{"compound": "Ru/Cu(110) (single adatom)", "method": "DFT-PBEsol", "remark": "the same calculation in r2SCAN+rVV10 missed its lab check on barriers; the adatom is metastable, as it's lower once it enters or rearranges the surface", "activation energy for adatom hopping along the easiest direction [eV]": 0.437, "hopping barrier in the direction with the second-lowest diffusion barrier [eV]": 2.206, "barrier for replacement of a surface-layer atom by the adatom (exchange process) [eV]": 0.333}
{"compound": "a-InGaZnO (In:Ga:Zn = 1:3:2)", "system": "Zn atom (neighbours O at 1.91, 1.95 and 2.10 Å; H at 1.61 Å; nearest metal Ga at 2.99 Å; 1.61 Å from the defect) at interstitial H (charge -1; as H on metal; nearest metals Zn at 1.6 Å, In at 2.1 Å, Ga at 2.4 Å, Ga at 3.1 Å and Ga at 3.2 Å)", "method": "r2SCAN ΔSCF", "remark": "not checked against measurements; a learned potential made the glass; usually not the lowest form at this charge; includes a lasting rearrangement of the glass; without the cell's charged background, about 0.2 eV higher per unit of positive charge", "Zn 2p core-level binding energy shift relative to the Zn average in the defect-free film [eV]": 0.13}
{"compound": "a-InGaZnO (In:Ga:Zn = 4:1:1)", "system": "Zn atom (bonded to 6 O at 2.05 to 2.40 Å), defect-free, melt-quenched sample 2", "method": "r2SCAN with semicore states", "remark": "such values missed their lab check; a learned potential made the glass", "⁶⁷Zn quadrupole coupling constant (C_Q) [MHz]": 14.0}
{"compound": "w-Al0.67Sc0.33N:B with B at 8.33% of cation sites", "system": "(0001)-oriented film at -2% biaxial strain, single Al28Sc16B4N48 special quasirandom structure, monodomain", "method": "DFT-r2SCAN", "remark": "not checked against measurements", "elastic constant C11 [GPa]": 316, "elastic constant C12 [GPa]": 164, "elastic constant C13 [GPa]": 126, "elastic constant C33 [GPa]": 234, "elastic constant C44 [GPa]": 83}
{"compound": "CoAl", "space_group": "Pm-3m", "system": "randomly placed Co atoms on Al sites, 6.1 per 100 lattice sites, or 12% of the Al sites, begun with parallel moments, atoms at rest, averaged over directions, two spin channels in parallel", "method": "LDA + Kubo-Greenwood on PBEsol geometries", "remark": "not checked against measurements; the extrapolation to zero broadening is over 20% unsure; spin mixing could raise it", "residual (zero-temperature) resistivity [μΩ cm]": 96.7, "concentration-normalised residual resistivity of the defects [μΩ cm per % of sites]": 16}
{"compound": "a-InGaZnO (In:Ga:Zn = 1:3:6)", "system": "Zn atom (bonded to 4 O at 1.94 to 2.09 Å), defect-free, melt-quenched sample 2", "method": "HSE06 on r2SCAN geometries", "remark": "such values missed their lab check; a learned potential made the glass", "⁶⁷Zn quadrupole coupling constant (C_Q) [MHz]": 37.7}
{"compound": "c-C5H5(a) → c-[CCHCHCHCH](a) + H(a) on Ni(111)", "method": "r2SCAN+rVV10//rev-vdW-DF2", "remark": "not checked against measurements", "reaction energy E_rxn, non-interacting separate adsorbates [eV]": 0.68}
{"compound": "bare TiN(100)", "system": "inhibitor layer of (diethylamino)trimethylsilane (bound by SiMe3(NEt2) → SiC7H18N* + ½ H2), 1.78 nm² cell", "method": "r2SCAN+rVV10", "remark": "this method missed its lab check on layers' densities and losses; this layer may not form", "coverage at saturation, defined by site exhaustion or by further molecules gaining over 0.5 eV less than the first [molecules per nm²]": 1.7}
{"compound": "Ta(NH)Cl3 on N-terminated ε-TaN(10-11)", "method": "rev-vdW-DF2", "remark": "some starts fell apart, so it may be short-lived", "d_N–H of the adsorbed species [angstrom]": 1.03}
{"compound": "gaseous Ni(OAc)", "system": "name: (acetato)nickel", "method": "ωB97X-D3(BJ)", "center–ligand internuclear distance R(Ni–O) [angstrom]": 2.006, "bond angle ∠(O–Ni–O) [degrees]": 66}
{"compound": "gas-phase dissociation Nb(vinyl)F4 → Nb(vinyl)F3 + F", "method": "ωB97M-V//ωB97X-D3(BJ)", "remark": "not checked against measurements", "D_0 [eV]": 5.27}
{"compound": "a-InGaZnO4 (cooling rate 3 K/ps)", "system": "Ga atom (bonded to 4 O; 3.44 Å from the defect) at an O vacancy (charge 0; the missing O was bonded to 2 In and 1 Ga; nearest metals Ga at 1.5 Å, In at 1.8 Å, In at 2.4 Å, Zn at 3.2 Å and Zn at 3.2 Å)", "method": "HSE06 on r2SCAN geometries", "remark": "such values missed their lab check; a learned potential made the glass; the sign means little, as η is near 1", "gallium-71 quadrupolar coupling C_Q [MHz]": 15.9}
{"compound": "HfO2 in the polar orthorhombic Pca2_1 phase", "system": "(111) orientation, -2% biaxial strain, uniform P reversal, +P → tetragonal → -P", "method": "DFT-r2SCAN", "remark": "the same calculation in r2SCAN+rVV10 missed its lab check; real films switch at far lower fields", "E_c,int from the path's maximum slope, forward direction [MV/cm]": 13.5, "ideal coercive field from the steepest point of the switching energy profile, backward [MV/cm]": 13.7}
{"compound": "copper cluster (n = 5) on a bare AlN(10-10) substrate", "system": "lowest-energy flat-lying configuration", "method": "r2SCAN+rVV10", "shortest Cu-Cu distance in the cluster [angstrom]": 2.34, "d_min to surface N [angstrom]": 1.91, "overall charge state of the cluster from Bader charge analysis [e]": -0.45, "m_s of the cluster (Hirshfeld, net) [μB]": 0.4, "cluster–support adhesion energy, E_adh (gas-phase cluster fixed in the adsorbed geometry as reference, positive for binding) [eV]": 7.38}
{"compound": "bare Cu2O(111) surface", "system": "ordered monolayer of the carboxylic acid C7H6O2 (R-COOH → RCOO* + H*, R = phenyl, H* on a surface anion), 4.84 molecules per square nanometre, with 3 in the computational cell", "method": "optB88-vdW on rev-vdW-DF2 geometries", "remark": "not checked against measurements; a non-stoichiometric surface may be more stable; not every molecule is bonded to the surface; protons moved, so the layer isn't quite the equation's product; includes a rearrangement of the surface", "monolayer formation energy per molecule from the uncoated substrate and the vapor (negative values favorable) [eV]": -1.81}
{"compound": "polar o-ZrO2 with 3.12% of the cations replaced by Sr and 1.56% of the O sites left vacant as compensation", "system": "Zr31SrO63 SQS (one configuration), (001) film, in-plane strain -1% biaxial, single domain, long axis labelled 1, polarization axis labelled 3 with its sense taken from the fluorite parent", "method": "DFT-r2SCAN", "remark": "not checked against measurements", "piezoelectric constant e33 [C/m²]": -1.09, "piezoelectric constant e31 [C/m²]": -1.23, "piezoelectric constant e32 [C/m²]": -1.92, "piezoelectric constant e15 [C/m²]": -0.18, "piezoelectric constant e24 [C/m²]": 0.71}